Simulation summary

With LAK on r2SCAN geometries, we obtain for a Zn atom (bonded to 4 O; 3.11 Å from the defect) at interstitial H (charge -1; as H on metal; nearest metals Zn at 1.7 Å, Zn at 1.9 Å, Zn at 2.5 Å, Zn at 2.8 Å and Zn at 3.1 Å) in amorphous In-Ga-Zn oxide (In:Ga:Zn = 2:1:3) (remark: such values missed their lab check; a learned potential made the glass; usually not the lowest form at this charge; includes a lasting rearrangement of the glass) a ⁶⁷Zn C_Q of -19.9 MHz.
With LAK on r2SCAN geometries, we obtain for a Zn atom (bonded to 4 O; to 5 O without the defect; 2.00 Å from the defect) at an O vacancy with one H 2.3 Å away (charge -1; as H on metal; the missing O was bonded to 1 Ga and 3 Zn; the metals nearest to the vacant site are Zn at 1.3 Å, Ga at 1.5 Å, Zn at 2.0 Å, Zn at 2.4 Å and Zn at 3.5 Å) in amorphous Ga-Zn-O with Ga:Zn = 1:5 (remark: such values missed their lab check; a learned potential made the glass; metals trap two of the electrons, and in HSE06 such forms are almost never as stable as charge +1) a ⁶⁷Zn C_Q of -36.3 MHz.
Calculations on a Zn atom (neighbours O at 1.86, 1.89 and 1.96 Å; nearest metal Ga at 2.94 Å; 2.38 Å from the defect) at an O vacancy (charge +2; the missing O was bonded to 1 In and 2 Zn; nearest metals Zn at 2.0 Å, Zn at 2.4 Å, In at 2.7 Å, Ga at 3.1 Å and Ga at 3.5 Å) in amorphous In-Ga-Zn oxide (In:Ga:Zn = 1:1:2) with LAK on r2SCAN geometries (remark: such values missed their lab check; a learned potential made the glass) yield a ⁶⁷Zn C_Q of 52.1 MHz and an EFG asymmetry parameter η of 0.47.
With LAK on r2SCAN geometries, we obtain for a Zn atom (bonded to 4 O; 2.65 Å from the defect) at interstitial H (charge -1; as a hydroxyl; nearest metals Zn at 2.6 Å, Zn at 2.6 Å, Zn at 2.6 Å, Ga at 2.7 Å and Zn at 2.7 Å) in amorphous In-Ga-Zn oxide (In:Ga:Zn = 1:3:6) (remark: such values missed their lab check; a learned potential made the glass; metals trap two of the electrons, and in HSE06 such forms are almost never as stable as charge +1; includes a lasting rearrangement of the glass; the sign means little, as η is near 1) a ⁶⁷Zn C_Q of 22.2 MHz.
Calculations on a Zn atom (bonded to 4 O at 1.92 to 2.05 Å) in amorphous Ga-Zn-O with Ga:Zn = 1:2 (defect-free quenched configuration #3) with HSE06 on r2SCAN geometries (remark: such values missed their lab check; a learned potential made the glass) yield a ⁶⁷Zn C_Q of 24.5 MHz.
With r²SCAN, we obtain for a Zn atom (bonded to 4 O at 1.93 to 2.09 Å) in amorphous In-Zn-O with In:Zn = 1:5 (defect-free quenched configuration #4) (remark: such values missed their lab check; a learned potential made the glass) a ⁶⁷Zn C_Q of -25.2 MHz and an EFG asymmetry parameter η of 0.08.
Calculations on a Zn atom (bonded to 4 O; 3.96 Å from the defect) at an O vacancy holding one H (charge -1; as H on metal; the missing O was bonded to 2 Ga and 1 Zn; nearest metals Ga at 1.8 Å, Ga at 1.9 Å, Ga at 3.1 Å, Ga at 3.1 Å and Zn at 3.3 Å) in amorphous Ga-Zn-O with Ga:Zn = 2:1 with LAK on r2SCAN geometries (remark: such values missed their lab check; a learned potential made the glass; metals trap two of the electrons) yield a ⁶⁷Zn C_Q of 11.6 MHz.
Calculations on a Zn atom (bonded to 4 O; 3.27 Å from the defect) at an O vacancy holding one H (charge +1; as H on metal; the missing O was bonded to 1 In and 2 Zn; nearest metals Zn at 1.9 Å, Zn at 2.0 Å, In at 2.3 Å, Zn at 2.8 Å and Zn at 3.1 Å) in amorphous In-Ga-Zn oxide (In:Ga:Zn = 5:1:6) with r²SCAN (remark: such values missed their lab check; a learned potential made the glass; includes a lasting rearrangement of the glass) yield a ⁶⁷Zn C_Q of 26.1 MHz and an EFG asymmetry parameter η of 0.56.
Calculations on a Zn atom (neighbours O at 1.95, 1.99 and 2.07 Å; H at 1.62 Å; nearest metal Zn at 2.95 Å; 1.62 Å from the defect) at an O vacancy holding two H (charge 0; as two H on metals; the missing O was bonded to 2 In and 2 Zn; nearest metals Zn at 1.9 Å, In at 2.4 Å, Zn at 2.6 Å, In at 2.8 Å and Zn at 3.0 Å) in amorphous In-Zn-O with In:Zn = 1:2 with HSE06 on r2SCAN geometries (remark: such values missed their lab check; a learned potential made the glass) yield a ⁶⁷Zn C_Q of 18.9 MHz and an EFG asymmetry parameter η of 0.71.
Calculations on a Zn atom (with a share of the trapped electrons; neighbours O at 2.00, 2.09 and 2.17 Å; nearest metal Ga at 2.44 Å; 5.45 Å from the defect) at an O vacancy holding one H (charge -1; as H on metal; the missing O was bonded to 2 Ga and 1 Zn; nearest metals Zn at 1.7 Å, Ga at 1.9 Å, Zn at 2.5 Å, Zn at 3.0 Å and Ga at 3.1 Å) in amorphous Ga-Zn-O with Ga:Zn = 1:1 with HSE06 on r2SCAN geometries (remark: such values missed their lab check; a learned potential made the glass; metals trap two of the electrons; includes a lasting rearrangement of the glass) yield a ⁶⁷Zn C_Q of -22.4 MHz and an EFG asymmetry parameter η of 0.29.
Calculations on a Zn atom (with a share of the trapped electrons; neighbours O at 1.98, 1.98 and 2.12 Å; nearest metal Zn at 2.50 Å; 2.16 Å from the defect) at an O vacancy holding one H (charge -1; as H on metal; the missing O was bonded to 1 In and 3 Zn; nearest metals Zn at 2.2 Å, Zn at 2.2 Å, Zn at 2.2 Å, In at 2.3 Å and Zn at 2.7 Å) in amorphous In-Zn-O with In:Zn = 1:1 with LAK on r2SCAN geometries (remark: such values missed their lab check; a learned potential made the glass; it may ionize in a larger cell; metals trap two of the electrons, and in HSE06 such forms are almost never as stable as charge +1) yield a ⁶⁷Zn C_Q of 20.6 MHz and an EFG asymmetry parameter η of 0.31.
With HSE06 on r2SCAN geometries, we obtain for a Zn atom (bonded to 4 O at 1.94 to 2.16 Å) in amorphous In-Zn oxide (In:Zn = 2:1) (defect-free, quenched sample 7) (remark: such values missed their lab check; a learned potential made the glass) a ⁶⁷Zn C_Q of 24.9 MHz.